Computed values

| Compound | Symmetry | Case | Method | Remark | Result |
|---|---|---|---|---|---|
| θ-CuAl2(101), Al/Cu-terminated, covered by an atomic P adlayer | - | surface cell area 1.41 nm² | RPBE//rev-vdW-DF2 | not checked against measurements; the surface itself rearranges; may be far too high, as forms that rebuild the surface were set aside | mean energy of formation per adsorbate from PH3(g) and H2(g) at 10.7 per nm² -0.26 eV; mean energy of formation per adsorbate from PH3(g) and H2(g) at 12.8 per nm² -0.17 eV |
| Hf(N(CH3)2)2CpN adsorbed on Hf/N-terminated HfN(100) | - | - | rev-vdW-DF2 | - | longest intra-adsorbate C-C bond length 1.42 Å |
| wurtzite aluminum nitride | #186 | K_Al center, charge -1, spin 1/2, about Cs symmetry, nucleus: Al with 4 N at 1.88 to 1.91 Å, 3.19 Å from the atom with the most spin | r²SCAN on HSE06 geometries | the isotropic part lacks core polarization | isotropic component of the aluminum-27 hyperfine interaction 1.05 MHz; b(²⁷Al) = (A∥ − A_iso)/2 0.71 MHz |
| O-vacancy defect near the interface between HfSiO4 and Si(001) | - | 0.9 Å into the amorphous HfSiO4 from interface 1, the upper (001) face of Si against HfSiO4, total charge 0, reaction: Si-Si + H2 → Si-H + H-Si | HSE06 | one path at one site in one model; not checked against measurements | initial-state energy, EIS, with the lone neutral site and H2 in the gas phase as the energy zero 0.27 eV; relative energy of the transition state (zero: separated neutral site and H2 gas molecule) 1.70 eV; final-state energy relative to the isolated neutral site and gas-phase H2 -0.39 eV |
| amorphous HfO2 on an amorphous InGaZnO4 substrate | - | In atom (bonded to 5 O at 2.03 to 2.29 Å; 2.7 Å from the defect's centre; 1.3 Å into the amorphous InGaZnO4 from the interface) at an O vacancy (charge +2; 2.4 Å into the amorphous InGaZnO4 from the interface) in a stack | r²SCAN ΔSCF on HSE06 geometries | atoms' shifts narrowly missed their lab check; one small model of the interface; includes a wider rearrangement of the stack; atoms move off their sites | In 3d BE shift vs. the same atom without the defect 0.50 eV |
| amorphous fluorinated silicon oxide (SiOF) with 7 at.% fluorine (simulation cell Si36F8O68) | - | reaction Si-O + HBr → Si-Br + H-O of one molecule with one Si-O bond, single site selected for low ETS, d(Si–O) = 1.62 Å, θ(Si–O–Si) = 133°, attacked Si bonded to 1 F + 3 O, leaving O to 2 Si | PBE0-D3(BJ) on r²SCAN+rVV10 geometries | the glass is a bond-switching model | calculated zone-center band gap of the bare supercell before adding the molecule 8.45 eV; calculated Γ-point band gap of the supercell in the pre-reaction complex 7.07 eV; calculated zone-center band gap of the transition-state supercell 6.39 eV; calculated Eg (supercell, Γ, product state) 7.35 eV |
| Q³ α-cristobalite SiO2(101) surface (4.9 SiOH nm⁻²) | - | band of the Si-O stretch of O bonded to Si and Zn (one mode per cell) at the reacting site after the step Zn-O-H* + HfCl4 → Zn-O-HfCl3* + HCl (earlier: ZnMe2 binds at O-H and loses Me as CH4, then H2O replaces the grafted group's Me with OH, releasing CH4), cell area 1.6 nm² | rev-vdW-DF2 | the product may have lower forms | d_avg of the bonds involved in the stretching mode 1.601 Å |
| amorphous In-Ga-Zn oxide (In:Ga:Zn = 2:1:2) | - | O atom (bonded to 2 In, 1 Ga and 1 Zn; 3.35 Å from the defect) at interstitial H (charge -1; as a hydroxyl; nearest metals In at 2.7 Å, Zn at 2.7 Å, Zn at 2.7 Å, Ga at 2.9 Å and Zn at 3.0 Å) | r²SCAN | not checked against measurements; a learned potential made the glass; metals trap two of the electrons, and in HSE06 such forms are almost never as stable as charge +1; includes a lasting rearrangement of the glass; without the cell's charged background, about 0.2 eV higher per unit of positive charge; with the core hole its sign may differ | O 1s binding energy shift in the initial-state approximation, relative to the O mean in the pristine film -0.31 eV; initial-state O 1s core-level binding energy shift relative to the same atom in the defect-free structure 0.04 eV |
| cubic ScAl | #221 | Sb diffusing by the vacancy mechanism, substituting for Al, as a complex with a vacant Al site | PBEsol on r²SCAN geometries | not checked against measurements; the whole cell distorts, so it may depend on the cell's size; an upper bound; activation energies built on it missed their lab check | migration barrier in all three dimensions 2.57 eV; peak energy of the highest impurity–vacancy exchange step, measured from the most strongly bound impurity–vacancy pair 2.12 eV |
| a-Si3N4 with 4.3 NH2/nm² and 4.3 NH/nm² | - | etch step (*N)2(*NH)Si(NH2) + HF(g) → (*N)(*NH)SiF(NH2) + *NH (HF breaking the Si-N back bond (to *N)), initial d(Si-N) = 1.71, 1.71, 1.81, 1.85 Å at the reacting Si, 1.85 Å bond broken, cell area 1.16 nm² | HSE06-D3(BJ)//r²SCAN+rVV10 | r2SCAN+rVV10 missed its lab check on barriers; a higher saddle may lie on the way; its edge-sharing tetrahedra may be unusually reactive; one patch of a glass that a learned potential made; one site of one small amorphous model; the surface is metastable, as it has a lower form | activation energy from the adsorbed state 1.42 eV; ΔETS vs. isolated reactants 0.53 eV; reverse activation barrier 2.67 eV; overall energy barrier (largest rise from any state to a later one) 1.42 eV |
| homogeneous gas reaction SiCl(CH3)3 + CH3 → SiCl(CH2)(CH3)2 + CH4 (abstraction route) | - | - | ωB97M-V//ωB97X-D3(BJ) | - | Eckart tunneling coefficient of the highest-lying transition state at 100 °C 13; Eckart tunneling coefficient of the highest-lying transition state at 200 °C 4.3; Eckart tunneling coefficient of the highest-lying transition state at 300 °C 2.6; Eckart tunneling coefficient of the highest-lying transition state at 400 °C 2 |
| SiO2 on Si0.75Ge0.25(001) strained to Si | - | Si dangling bond (backed by two Si and one Ge, a model of the Pb1 centre) with added NH2 near the interface, 1.0 Å into the Si0.75Ge0.25 from interface 1 | HSE06 | one site in one model; the site was built around H, so may be tight; a lower structure may be missing; the passivant also bonds to other atoms; its depth differs with its charge; not checked against measurements | EB vs. free NH2 radical, positive if bound, constant charge 0 3.66 eV; binding energy relative to the gas-phase NH2 radical (positive when bound), Fermi energy at the VBM of Si0.75Ge0.25 3.66 eV; Eb relative to an isolated NH2 radical (positive if bound), EF at midgap of Si0.75Ge0.25 3.66 eV; NH2 dissociation energy to the free NH2 radical, Fermi level at the conduction-band edge of Si0.75Ge0.25 3.54 eV |
| slab of Pca2_1 Hf0.5Zr0.5O2(111) in contact on both sides with the (111) surface of short-circuited rhodium electrodes | - | 6 cation planes thick, ordered alloy, fcc Rh strained to fit the film, abrupt single-domain model, polarization counted from cubic fluorite, with 1/2 O removed and 1/2 F added for each outermost cation at its top interface, polarized toward the top interface, at the interface that the polarization points away from | r²SCAN+rVV10 | not checked against measurements | surface density of contacts between the film's Hf and the electrode's Rh 15.5 per nm²; length of the shortest contact between hafnium in the film and rhodium in the electrode 2.94 Å; mean contact distance between the film's hafnium and the electrode's rhodium atoms 3.39 Å |
| adsorption structure of BF3 on bare, non-hydroxylated m-HfO2(001) | - | coverage 0.95 per nm², reacted: split into BF2 (on Hf and O) and F (on Hf), 1 B-F bond opened | HSE06-D3//r²SCAN+rVV10 | not checked against measurements; the surface is metastable, as it has a lower form; other products may be lower | E_ads for reactive adsorption from the gas phase (negative if exothermic) -4.30 eV |
| aqueous-phase reaction ScF2(H2O)-NHSc(OH)2(H2O) + H2O2 breaking the Sc-N bond but not the O-O bond of H2O2 (cluster model of ScN) | - | 3 additional explicit waters, etchant concentration 1 mol/L, via initial coordination of the entering group to the metal | LC-ωPBE-D3(BJ)/SMD//B3LYP-D4 | this method missed its lab check; the change with temperature is unreliable; the metal has fewer neighbors than in many solids, so may react far more easily than its film; the metal may hold too few waters; ωB97M-V's barriers on metals are below measured ones; forms with a further bridge, which can be much lower, were left out | log10 of the Eyring rate constant per bond (s⁻¹) at 80 °C and 1 M etchant 6.2 |
| rutile TiO2 with 4 Ti replaced by Sb, plus 1 Ti vacancy, per 12 formula units | - | lowest arrangement found, stress-free, space group Pmm2, the ideal rutile cell's axes a ≤ b, single domain at 0 K and fixed strain | GGA-PBEsol | the same calculation in r2SCAN+rVV10 missed its lab check; the rutile cell can't hold a distortion that may lower it; a very soft mode makes the permittivity uncertain along one axis; functionals disagree over twofold along one direction; the cell is polar, so this may be a frozen ferroelectric's response; its symmetry isn't settled; undoped rutile TiO2 comes out much too soft | lower bound on the mean static permittivity 240; lower bound on the static permittivity along a 320; lower bound on the static permittivity along b 320; static k value in the c direction 81.5 |
| WCl5/(2×1)-O/W(110) with half a monolayer of threefold-site O | - | coverage 0.88 per nm², reacted: split into WCl4 (on O and W) and Cl (on W), 1 W-Cl bond opened | r²SCAN+rVV10 | not checked against measurements; other products may be lower | E_ads for reactive adsorption from the gas phase (negative if exothermic) -3.51 eV |
| tetragonal niobium trialuminide (NbAl3) | #139 | D0₂₂, uniaxial deformation normal to (100) with the transverse lattice clamped | GGA-PBEsol | - | true stress at 1.2% tensile strain 3.01 GPa; true stress at 3% tensile strain 7.21 GPa; true stress at 6% tensile strain 13.4 GPa; true stress at 9% tensile strain 18.6 GPa; true stress at 12% tensile strain 22.8 GPa; true stress at 15% tensile strain 26.1 GPa |
| hydroxylated α-Al2O3(0001) slab carrying 15.3 bridging OH groups per square nanometer of surface | - | N atom (in C4H13AlN; bonded to 3 C and Al) of the adsorbed product of the step O-H* + AlH3(NEtMe2) → O-AlH2(NEtMe2)* + H2, coverage = 0.73/nm2 | HSE06 ΔSCF on r²SCAN+rVV10 geometries | its lab check passed, but had no case like this; the product may have lower forms | N 1s binding energy (referenced to the vacuum level of the adsorbate-free surface, calibrated to one measured line) 404.50 eV |
| cubic diamond (carbon) | - | V_C-O_C complex, ground-state configuration in each charge state | HSE06 | - | lowest principal elastic dipole moment at charge +1 and EF = Ev (positive sign: defect expands the lattice) -6.6 eV; intermediate principal double-force moment of the defect (elastic dipole, positive = expansive), charge +1, Fermi level at the top of the valence band 3.3 eV; highest principal component of the elastic dipole tensor, P_max (charge state +1, Fermi level at the valence band maximum, positive for expansion of the host) 10.0 eV |
| amorphous In-Ga-Zn-O (In:Ga:Zn = 1:3:6) | - | O atom (bonded to 4 Zn; 2.82 Å from the defect) at interstitial H (charge -1; as H on metal; nearest metals Zn at 1.6 Å, Zn at 1.7 Å, Zn at 2.8 Å, Zn at 2.8 Å and Ga at 2.9 Å) | HSE06 on r²SCAN geometries | such values missed their lab check; a learned potential made the glass; usually not the lowest form at this charge; includes a lasting rearrangement of the glass | NQCC C_Q for ¹⁷O 3.88 MHz |
| antipolar orthorhombic (Pbca) HfO2 with Ca on 6.25% of the cation sites and compensating vacancies on 3.12% of the O sites | - | clamped to the polar phase's (111) plane at -2% biaxial strain, in its own lowest orientation, one quasi-random Hf30Ca2O62 cell | r²SCAN+rVV10 | not checked against measurements | total energy difference with respect to the Pca2_1 ferroelectric film -27.1 meV per formula unit |
| the reaction Ru(cymene)(chd)* → Ru(cymene)* + chd* on Ru(0001) precovered with 10.1 H per nm² | - | 1.59 nm² cell, chd: 1,3-cyclohexadiene, cymene: p-cymene | optB88-vdW//rev-vdW-DF2 | the same calculation in rev-vdW-DF2 missed its lab check on clean surfaces' barriers; the layer rearranges into a higher form than its reference, and a lower one may exist; the search may have missed a lower arrangement of the layer; the path may rise further; any barrier to entering the layer is left out; only an estimate, as no saddle converged | transition-state energy relative to the gas-phase reactant -0.15 eV |
| palladium in place of an zirconium atom in amorphous Zr41Si11N48 | - | mean value over the sites sampled | RPBE on r²SCAN geometries | not checked against measurements; a learned potential made the glass; other atoms move most in some hops; some hops don't start from their lowest state; sites were chosen for an easy hop of the host's atom | migration energy for exchange with a neighbouring Zr vacancy 0.52 eV |